ordered In₀.₇₅Ga₀.₂₅Se (R3m, rhombohedral)
functional: LDA
calculated smallest direct gap: 0.151 eV

InBiO4 (P2/c), +1.5% biaxial strain in the (001) plane
functional: HSE06
calculated band gap: 1.1 eV